{"compound": "unsupported 6-cation-layer (001) slab cleaved from ferroelectric o-ZrO2 (Pca21)", "system": "polar axis along c, 1 H2O adsorbed on each surface and 1 H⁺ transferred from the positive to the negative surface per 27 Å² cell", "method": "one-shot HSE06 on r²SCAN+rVV10 orbitals and geometries", "remark": "not checked against measurements; sensitive to the arrangement of H; the k-mesh can miss a band edge", "ionisation potential at the positive polar surface [eV]": 7.59, "ionisation potential at the negatively polarised face [eV]": 6.61, "χ (P⁺ surface) [eV]": 2.32, "χ (P⁻ surface) [eV]": 1.35, "computed E_gap (counting any surface states) [eV]": 5.26}
{"compound": "a free-standing (110) film of 8 cation layers cut from monoclinic (P21/c) HfO2", "system": "with 3 H2O taken up on each face per 38 Å² cell", "method": "one-shot HSE06 on r²SCAN+rVV10 orbitals and geometries", "remark": "this method missed its lab check; sensitive to the arrangement of H; the k-mesh can miss a band edge", "E_vac − E_VBM(bulk) averaged over both surfaces [eV]": 6.87}
{"compound": "unsupported 8-cation-layer (011) slab cleaved from ferroelectric o-Hf0.5Zr0.5O2 (Pca21)", "system": "c-axis polarization, plane-by-plane Hf/Zr alternation, 1 extra F⁻ on the + surface and as many F in place of O on the − surface per 37 Å² cell", "method": "one-shot HSE06 on r²SCAN+rVV10 orbitals and geometries", "remark": "this method missed its lab check; the k-mesh can miss a band edge", "IP (bulk VBM, P⁺ surface) [eV]": 9.38, "IP (bulk VBM, P⁻ surface) [eV]": 7.34}
{"compound": "free-standing (01-11) film of 6 cation layers cut from hexagonal (P-3m1) La2O3", "system": "orientation referred to a 3.9 Å × 3.9 Å × 6.1 Å cell, in-plane strain ε_xx = ε_yy = -2%, uncovered faces", "method": "HSE06 on r²SCAN+rVV10 geometries", "remark": "not checked against measurements; the k-mesh can miss a band edge", "E_vac − E_VBM averaged over both surfaces [eV]": 5.79, "χ (mean of both faces) [eV]": 1.03, "computed E_gap (counting any surface states) [eV]": 4.76}
{"compound": "free-standing brookite TiO2(100) slab with 6 cation layers", "system": "top and bottom surfaces each with 3 H2O added per 28 Å², Miller indices of the 9.2 × 5.4 × 5.1 Å cell", "method": "HSE06 on r²SCAN+rVV10 geometries", "remark": "this method missed its lab check; some molecules are loosely bound and turn easily; sensitive to the arrangement of H; the k-mesh can miss a band edge", "E_vac − E_VBM(bulk) averaged over both surfaces [eV]": 7.61}
{"compound": "unsupported 6-cation-layer (100) slab cleaved from ferroelectric o-ZrO2 (Pca21)", "system": "polar axis c, 1×2 cell, bare, doped with 1 Si for Zr per 51 Å² cell, dopants in the outermost cation layer", "method": "r²SCAN+rVV10", "remark": "not checked against measurements; the k-mesh can miss a band edge", "ionisation energy at the face closer to the dopants [eV]": 8.08, "ionization energy at the surface far from the dopants [eV]": 7.21, "dopant-side electron affinity [eV]": 4.44, "electron affinity (EA) at the face farther from the dopants [eV]": 3.56, "computed E_gap (counting any surface states) [eV]": 3.65}
{"compound": "unsupported 6-cation-layer (001) slab cleaved from ferroelectric o-Hf0.5Zr0.5O2 (Pca21)", "system": "polar axis c, Hf and Zr in alternate planes, 1×2 cell, with 2 × (OH⁻ added on the positive face and H⁺ added on the negative face), doped with 1 La for Hf and 1 interstitial H per 53 Å² cell, dopants in the middle layers", "method": "one-shot HSE06 on r²SCAN+rVV10 orbitals and geometries", "remark": "not checked against measurements; includes a lasting rearrangement of the host; sensitive to the arrangement of H; the k-mesh can miss a band edge", "ionisation potential at the positive polar surface [eV]": 7.59, "ionisation potential at the negatively polarised face [eV]": 7.62, "χ (P⁺ surface) [eV]": 2.33, "χ (P⁻ surface) [eV]": 2.37, "computed E_gap (counting any surface states) [eV]": 5.26}
{"compound": "a free-standing (110) film of 8 cation layers cut from cubic (fluorite, Fm-3m) CeO2", "system": "with 2 H2O taken up on each face per 42 Å² cell", "method": "one-shot HSE06 on r²SCAN+rVV10 orbitals and geometries", "remark": "this method missed its lab check; sensitive to the arrangement of H; the k-mesh can miss a band edge", "E_vac − E_VBM(bulk) averaged over both surfaces [eV]": 6.29}
{"compound": "a free-standing (210) film of 9 cation layers cut from rock salt (Fm-3m) MgO", "system": "bare", "method": "one-shot HSE06 on r²SCAN+rVV10 orbitals and geometries", "remark": "not checked against measurements; the k-mesh can miss a band edge", "E_vac − E_VBM averaged over both surfaces [eV]": 6.38, "χ (mean of both faces) [eV]": 1.73, "computed E_gap (counting any surface states) [eV]": 4.66}
{"compound": "free-standing (110)-cut membrane of rutile-structured GeO2 (P42/mnm) comprising 4 cationic layers", "system": "2×1 slab, coverage of 1 NH3 per 36 Å² on each face", "method": "r²SCAN+rVV10", "remark": "the same calculation in HSE06 missed its lab check; sensitive to the arrangement of H; the k-mesh can miss a band edge", "E_vac − E_VBM(bulk) averaged over both surfaces [eV]": 5.88}
{"compound": "a free-standing (11-20) film of 16 cation layers cut from wurtzite (P63mc) AlN", "system": "bare", "method": "one-shot HSE06 on r²SCAN+rVV10 orbitals and geometries", "remark": "this method missed its lab check; the k-mesh can miss a band edge", "E_vac − E_VBM(bulk) averaged over both surfaces [eV]": 6.79}
{"compound": "free-standing α-Ga2O3(11-20) slab (corundum, R-3c) with 3 cation layers", "system": "5.0 x 5.0 x 13.4 Å reference cell for hkl, uncovered surfaces", "method": "HSE06 on r²SCAN+rVV10 geometries", "remark": "this method missed its lab check; it may have no barrier to the lower form; only metastable; the k-mesh can miss a band edge", "E_vac − E_VBM(bulk) averaged over both surfaces [eV]": 9.38}